{"compound": "alpha-Ge", "system": "pair made of substitutional carbon and a vacancy (CGe–VGe), at the measured lattice, charge -3, spin 1/2, about Cs symmetry, nucleus: Ge with 3 Ge at 2.50 to 2.51 Å, 4.12 Å from the atom with the most spin, mean of 2 alike", "method": "PBEsol on HSE06 geometries", "integrated spin magnetization in the atom's Voronoi volume [electrons]": 0.014}
{"compound": "Rh(CH₂CHCH₂)(CO)₂* dissociation into Rh(CO)₂* and CH₂CHCH₂* on Rh(211) with 7.5 preadsorbed NH per nm²", "system": "1.07 nm² of surface per periodic cell", "method": "optB88-vdW//rev-vdW-DF2", "remark": "the same calculation in rev-vdW-DF2 missed its lab check on clean surfaces' barriers; the layer rearranges into a higher form than its reference, and a lower one may exist; the clean surface's value is doubtful", "ETS(covered) − ETS(clean), both relative to the gas phase [eV]": 2.47}
{"compound": "the aqueous cleavage of the Si-H bond of SiH2(NH2)-H (a cluster model of hydrogen-rich nitride or polysilazane) by HF", "system": "3 further explicit waters, etchant at 1 mol/L, associative path", "method": "DLPNO-CCSD(T)/CBS//B3LYP-D4 plus ωB97M-V/SMD solvation", "remark": "this method missed its lab check", "Gibbs free energy of the product complex relative to the separated reactants at 25 °C [kJ/mol]": -127.7}
{"compound": "bare amorphous InGaZnO4", "system": "reaction AlMe2(OiPr) → AlMe(OiPr)* + Me* (dissociative adsorption), 1.16 nm² cell", "method": "r2SCAN+rVV10", "remark": "one patch of a glass that a learned potential made", "d(Al–O) of the new bond in the product [Å]": 1.69, "d(C–Zn) of the new bond in the product [Å]": 2.00}
{"compound": "gas-phase dissociative electron attachment e⁻ + NbCl5(NHMe2) → NbCl4(NHMe2)⁻ + Cl", "method": "ωB97M-V//ωB97X-D3(BJ)", "remark": "not checked against measurements; far from the other functionals", "0 K thermochemical limit for the reaction [eV]": 0.40}
{"compound": "aqueous-phase ligand exchange [Hg(C₃H₃O₄)(OH)(H₂O)₂] + C₃H₂O₄²⁻ → [Hg(C₃H₂O₄)₂(H₂O)]²⁻ + 2 H₂O", "system": "ligand, in any protonation state: malonate", "method": "LC-ωPBE-D3(BJ)/SMD//B3LYP-D4 with no outer waters", "remark": "the same calculation in ωB97M-V/SMD missed its lab check; the method's mean absolute error on like measurements is 10.4 log units", "log stability constant (log₁₀ K) at 25 °C": 8.2}
{"compound": "c-In₂O₃", "system": "yttrium at the indium position (YIn), In site surrounded by 6 O atoms averaging 2.19 Å away, m_tot(q = +1) = 1 μB, m_tot(q = 0) = 0 μB", "method": "HISS", "remark": "from an extrapolated curve; such values missed their lab check", "Franck–Condon relaxation energy in charge state +1 after a vertical transition from charge state 0 [eV]": 1.07, "dimensionless Huang–Rhys coupling constant S for the defect relaxing in charge state +1 from its charge 0 geometry": 35}
{"compound": "cubic ScAl₃", "space_group": "Pm3̄m", "system": "nickel atoms randomly occupying aluminum lattice sites, 16% of Al sites, equivalent to 12.0 per 100 total lattice sites", "method": "r2SCAN on PBEsol geometries", "density of states at the Fermi level [states/(eV atom)]": 0.43}
{"compound": "In at an Ru site in a-Ru₅₀Ti₅₀", "system": "sample mean, one value per site", "method": "PBEsol on r2SCAN geometries", "remark": "not checked against measurements; a learned potential made the glass", "ΔE_sub, reference: bulk In, bulk Ru [eV]": 0.65}
{"compound": "a-InZnO (In:Zn = 1:5)", "system": "O atom (bonded to 4 Zn; 3.88 Å from the defect) at two interstitial H from a split H2 (charge 0; as one H on metal and a hydroxyl; the metals nearest to either H are Zn at 1.6 Å, Zn at 2.4 Å, Zn at 2.5 Å, In at 2.6 Å and In at 2.7 Å)", "method": "r²SCAN", "remark": "not checked against measurements; a learned potential made the glass; includes a lasting rearrangement of the glass; with the core hole its sign may differ", "initial-state oxygen 1s core-electron binding energy minus its mean value in the film without defects [eV]": 0.05, "initial-state contribution to the O 1s binding energy shift, referenced to the same atom with no defect present [eV]": 0.23}
{"compound": "wurtzite AlN", "space_group": "P63mc", "system": "Be on Al's site, net spin 1 μB at charge 0 and 0 μB at charge -1", "method": "HSE06", "remark": "such energies were too low in their lab check", "photon energy of vertical emission on electron capture at charge 0, if radiative [eV]": 3.30, "vertical absorption energy for exciting a valence band electron to the defect at charge 0 [eV]": 2.30}
{"compound": "free-standing (010) slab of polar orthorhombic (Pca21) ZrO₂ with 6 cation layers", "system": "polar c axis, 2×1 surface cell (54 Å²), unpassivated, 1 Sr_Zr + 1 V_O per cell, Sr in the surface cation layer", "method": "PBEsol on r2SCAN+rVV10 geometries", "remark": "the same calculation in r2SCAN+rVV10 missed its lab check; includes a rearrangement of a face with the dopants in the middle", "energy of segregation from the centre of the film (negative if favourable) [eV per Sr]": -0.714}
{"compound": "Nb(CH₃)* → Nb* + CH₃* (NbSi₂(101̄2), Si-terminated, precovered with 9.8 Si nm⁻²)", "system": "1.53 nm² of surface per periodic cell", "method": "RPBE//rev-vdW-DF2", "remark": "this method puts whole depositions too far uphill; the surface itself rearranges", "reaction energy E_rxn, non-interacting separate adsorbates [eV]": -0.70}
{"compound": "amorphous HfO2 on amorphous SiO2", "system": "O atom (bonded to 2 Si at 1.59 to 1.64 Å with an angle of 124°; 2.7 Å from the defect's centre; 2.2 Å into the amorphous SiO2 from the interface) at an O vacancy with added 2 F (charge 0; 0.5 Å into the amorphous HfO2 from the interface) in a stack", "method": "r2SCAN ΔSCF on HSE06 geometries", "remark": "atoms' shifts narrowly missed their lab check; one small model of the interface; includes a wider rearrangement of the stack; includes this model's interface dipole", "O 1s core-electron binding energy shift (ΔCEBE), zeroed at the interior average of the amorphous HfO₂ film without the defect [eV]": 2.18}
{"compound": "complex of one oxygen vacancy and 2 fluorine atoms near the interface of HfSiO₄ on Si(001)", "system": "interface 1 (upper Si(001) against HfSiO₄) + 0.4 Å into a-HfSiO₄", "method": "r²SCAN", "remark": "one site in one model; shallow levels aren't counted", "most stable charge state over the full Si bandgap [e]": 0.00}
{"compound": "SiO₂ on a 4H-SiC(112̄0) substrate", "system": "C atom (bonded to 3 Si at 1.77 to 1.78 Å; 2.1 Å from the defect's centre; 6.7 Å into the 4H-SiC from the other interface) at a Si vacancy (charge -3; spin moment 1 μB; 6.8 Å into the 4H-SiC from the interface) in a stack", "method": "HSE06", "remark": "one small model of the interface", "ground-state intrinsic atomic orbital charge q_IAO of C [e]": -1.19}
{"compound": "amorphous mixed oxide of indium, gallium and zinc in the atomic proportions 5:1:6", "system": "In atom (bonded to 4 O; to 5 O without the defect; 3.27 Å from the defect) at an O vacancy holding one H (charge +1; as H on metal; the missing O was bonded to 3 In; nearest metals In at 2.1 Å, In at 2.3 Å, In at 2.5 Å, Zn at 3.4 Å and In at 3.5 Å)", "method": "LAK on r2SCAN geometries", "remark": "such values missed their lab check, which had only other elements; a learned potential made the glass", "indium-115 quadrupolar coupling C_Q [MHz]": -381}
{"compound": "solid Cd2(C12H28NP2Se2)2(Me)2 (C12H28NP2Se2 has SMILES CC(C)P(=[Se])(N=P([Se-])(C(C)C)C(C)C)C(C)C)", "system": "molecular crystal, space group P-1, 1 formula unit per primitive cell", "method": "rev-vdW-DF2", "Cd-Se bond length (avg.) [Å]": 2.801, "Cd-C bond length (avg.) [Å]": 2.191, "smallest intermolecular C–H separation [Å]": 2.74, "shortest intermolecular d(H···H) [Å]": 2.23, "shortest intermolecular d(C···C) [Å]": 3.57}
{"compound": "H-terminated Si(110) (one H per top-layer Si atom)", "system": "O atom (bonded to Ru, and to Si of the surface; one of 2 alike) of intact adsorbed RuO4, surface concentration Γ = 0.80 nm⁻²", "method": "HSE06 ΔSCF on r2SCAN+rVV10 geometries", "remark": "its lab check passed, but had no case like this; at best metastable, as a reacted form is lower; a bond of the surface opens; less sure, as electrons probably drifted into a level that the hole pulls down", "O 1s BE (vs. E_vac of the adsorbate-free surface, one-point calibration to experiment) [eV]": 535.82}
{"compound": "amorphous In-Zn oxide (In:Zn = 5:1)", "system": "O atom (bonded to 4 In; 2.94 Å from the defect) at interstitial H (charge -1; as H on metal; nearest metals In at 1.8 Å, In at 1.9 Å, In at 2.1 Å, Zn at 3.1 Å and In at 3.4 Å)", "method": "LAK on r2SCAN geometries", "remark": "such values missed their lab check; a learned potential made the glass; the structure isn't a minimum in HSE06; usually not the lowest form at this charge; the sign means little, as η is near 1", "C_Q(¹⁷O) [MHz]": 2.47}
{"compound": "gaseous Pd(C11H11N2)(hfac) (C11H11N2 has SMILES Cc1cc(C)c(-c2ccccn2)[n-]1)", "system": "from the crystalline phase in P21/c with Z_prim = 4, one ordered configuration of the disordered structure", "method": "rev-vdW-DF2", "μ [D]": 3.54, "Pd-O bond length (avg.) [Å]": 2.015, "Pd-N bond length (avg.) [Å]": 1.989}
{"compound": "cubic AlSc", "space_group": "Pm3̄m", "system": "lithium at the aluminum position (LiAl)", "method": "RPBE on r2SCAN geometries", "remark": "not checked against measurements", "solution energy of Li relative to bulk Li and bulk Al [eV]": 0.41}
{"compound": "reaction of BF(CH₃)₂ with HF to form BF₂CH₃ and CH₄ in the gas phase", "method": "PW6B95-D3(BJ)//ωB97X-D3(BJ)", "remark": "the same calculation in ωB97M-V missed its lab check on activation energies", "activation enthalpy ΔH‡ at 298 K for the singlet pathway from isolated reactants [kJ/mol]": 86.5}
{"compound": "cubic GaP", "space_group": "F4̄3m", "system": "interstitial Ni atom at the Ga-type core of a perfect 60-degree dislocation, Burgers vector 1/2⟨110⟩, line along ⟨110⟩, glide plane (111), core structure: glide set, with a 5/7 ring and a single period, one defect per 15.4 Å of line", "method": "HSE06 on r2SCAN geometries", "remark": "the same calculation in r2SCAN missed its lab check in Si", "binding energy to the dislocation in charge state 0 (positive = attractive) [eV]": 0.67}
{"compound": "trigonal Ta₂N", "space_group": "P3̄1m", "system": "vacancy-mediated scandium diffusion, substituting for Ta, as a complex with a vacant Ta site", "method": "RPBE on r2SCAN geometries", "remark": "not checked against measurements; activation energies built on it missed their lab check", "migration energy in the (001) plane [eV]": 3.54, "upper-bound activation energy for migration in three dimensions [eV]": 4.22, "energy of the highest solute–vacancy exchange transition state above the lowest-energy solute–vacancy pair [eV]": 2.57}
{"compound": "CH₂CH(ads) → CH₂C(ads) + H(ads) on Ti₅Si₃(0001) with mixed Si/Ti termination", "method": "rev-vdW-DF2", "remark": "the program warned about an electronic state", "stretched C-H bond length in the TS geometry (bond breaking) [Å]": 1.42, "magnitude of the imaginary frequency at the transition state in the rigid-slab approximation [cm-1]": 530, "Bader charge on the adsorbate in the transition state (net) [e]": -1.45, "ZPE(TS) − ZPE(reactant state) [eV]": -0.09}
{"compound": "am-Ga₂O₃", "system": "Ga atom (bonded to 4 O at 1.80 to 1.86 Å), undefected host, quenched structure no. 7", "method": "r2SCAN with semicore states", "remark": "such values missed their lab check; a learned potential made the glass", "⁷¹Ga C_Q [MHz]": -19.1}
{"compound": "the reaction SiH3N(CH3)2* → N(CH3)2* + SiH3* on Si-terminated tetragonal WSi2(112) precovered with 4.0 N(CH3)2 per nm²", "system": "1.24 nm² cell", "method": "harmonic transition-state theory on r2SCAN+rVV10//rev-vdW-DF2", "remark": "the same calculation in rev-vdW-DF2 missed its lab check on clean surfaces' barriers; only an estimate, as no saddle converged; may be too fast, as any rise to the separated fragments isn't counted", "200 °C forward rate constant, log10(k/s⁻¹)": -6.4, "300 °C forward rate constant, log10(k/s⁻¹)": -3.5, "400 °C forward rate constant, log10(k/s⁻¹)": -1.5, "base-10 logarithm of the reaction probability per incident gas molecule at 300 °C, if not blocked by the layer": -16.7}
{"compound": "gas-phase silylation reaction GaF₃ + SiHCl₃ → Ga(SiCl₃)F₂ + HF", "method": "ωB97M-V//ωB97X-D3(BJ)", "remark": "not checked against measurements", "enthalpy of reaction at 298 K [kJ/mol]": 47.8, "Gibbs free energy of the products relative to the reactants at 100 °C and 1 bar [kJ/mol]": 51.6, "Gibbs free energy of the products relative to the reactants at 200 °C and 1 bar [kJ/mol]": 53.5, "Gibbs free energy of the products relative to the reactants at 300 °C and 1 bar [kJ/mol]": 55.4, "Gibbs free energy of the products relative to the reactants at 400 °C and 1 bar [kJ/mol]": 57.3}
{"compound": "a-InGaO (In:Ga = 1:2)", "system": "O atom (neighbours Ga at 1.87 Å (which has 4 O), Ga at 1.88 Å (4 O), Ga at 1.97 Å (4 O)), defect-free, melt-quenched sample 8, broadened by 1 eV, energy scale aligned to the experimental peak of ZnO", "method": "LAK with a full core hole on r2SCAN geometries", "remark": "not checked against measurements; a learned potential made the glass", "X-ray absorption cross-section σ at O K-edge peak 1 of 2 [Mb]": 1.65, "σ_peak (O K-edge, 2nd of 2 peaks) [Mb]": 0.39}
{"compound": "rhombohedral NbLiO₃", "space_group": "R3c", "system": "cleavage along the (101̄1) plane, LiNbO₃-type, non-planar (corrugated) cut, the two halves interlocking by 0.60 Å, O-terminated on both sides", "method": "r²SCAN", "remark": "not checked against measurements; may depend on the slab's thickness; the slab may have begun to change phase, so it may depend on the thickness", "relaxed cleavage energy (sum over both faces, 1×1 cell) [J m⁻²]": 2.64}
{"compound": "hexagonal GaN", "system": "pair made of manganese at the gallium position and sulfur at the nitrogen position (MnGa–SN), charge +1, Cs symmetry, local vibrational mode: the 2nd highest of 3, in a phonon gap", "method": "r²SCAN", "remark": "its lab check passed, but had no case like this", "mode frequency (harmonic) [cm-1]": 399, "harmonic LVM frequency with the defect's S as S-34 instead of S-32 [cm-1]": 390}